r²SCAN gives Ag3 Mg1(0001) (P6_3/mmc) (4.7-Å-thick slab) (remark: doubtful) an electron work function of 4.07 eV.
PET-OMat-S (machine-learned potential) predicts that the point defect Al_{Os} in Cl6 Li2 Os1 (R-3) (substitution level 1/4) (remark: doubtful: it includes the strain energy of another functional's geometry) has a substitutional energy of -4.51 eV.
SOGGA11 gives the point defect In_{Rh} in Ir1 La2 O2 P2 Rh1 (P-4m2) (substitution level 1/4) (remark: doubtful: it includes the strain energy of another functional's geometry) a substitutional energy of 2.93 eV.
SevenNet-l3i5 (machine-learned potential) predicts that the neutral point defect H_{i} in Cr1 Hf2 N3 (Immm) (supercell size: 30 atoms, reference: pure elements) has a formation energy of 0.58 eV.